Calculated properties

[r²SCAN] h-BN in P6₃/mmc, Mg_B-N_B associate, at the experimental lattice parameters, charge state -1 (remark: such values missed their lab check, which had only other elements): initial-state B 1s binding-energy shift from the perfect crystal (one atom 4.1 Å from the defect's centre) = -0.81 eV